Q: What does GGA-PBEsol give for the (010) monoclinic W₂Mo₂Co surface (Cm) (thickness t = 6.3 Å)?
A: The magnetization M is 0.17 μB/atom.